DFT results

Crystal	Space group	System	Method	Remark	Result
α-Zr(112̄0) slab	P6₃/mmc	8.1 Å film	r²SCAN	-	DOS near EF (about ±0.2 eV) 0.835 states/eV per atom
ordered CoGe₀.₄Si₀.₆	P4/mmm	-	MACE-MPA-0 (machine-learned potential)	-	average volume per atom 11.1 Å³ per atom
ordered W₀.₂₅Mo₀.₇₅S₂	Cm	Cl(S) (site 6 of 6), 12.5% Cl	PBE	-	calculated largest gap near EF 0.670 eV; calculated highest occupied to lowest unoccupied eigenvalue gap 0.000 eV
ordered Sr₂Mg₀.₅Zn₀.₅N₂(100) slab	Cmmm	8.1 Å film	r²SCAN	-	mean nearest-neighbour distance 2.164 Å; slab thickness between the outermost nuclei 5.941 Å; shortest interatomic distance d_min 1.843 Å
GeSiO4	P21212	neutral Si vacancy, 24-atom cell, from the pure elements	PBE	-	defect formation enthalpy ΔHf 12.94 eV
RuCoNi(010) slab	P2₁/m	6.4 Å film	vdW-DF	-	DOS near EF (about ±0.2 eV) 1.538 states/eV per atom; near-EF spin polarization -6.85 %; largest atomic spin magnetic moment 1.615 μ_B
CuZnO₂(110) slab	Pmma	7.9 Å film	PBEsol	-	surface energy γ 0.86 J/m²
MoS₂	-	Vac(Mo)⁰ in a sheet, 36-atom cell	HSE06@PBE	-	calculated highest occupied to lowest unoccupied eigenvalue gap 0.893 eV
WMo₂Pt₆	C2/m	W(Mo)⁰, 27-atom cell	PBEsol	-	DOS near EF (about ±0.4 eV) 0.545 states/eV per atom
Si₃Ge₂Sn(010) slab	Imm2	8.1 Å film, hydrogen-capped	MS2	doubtful: it includes the strain energy of another functional's geometry	γ (relative to bulk and molecular H₂) 0.130 J/m²
MoFeGa(100) slab	I4mm	5.7 Å film	revPBE	doubtful	DOS near EF (about ±0.2 eV) 1.189 states/eV per atom
α-AlH₃(112̄0) slab	-	9.0 Å film	revPBE+D3(BJ)	-	electron affinity χ 4.69 eV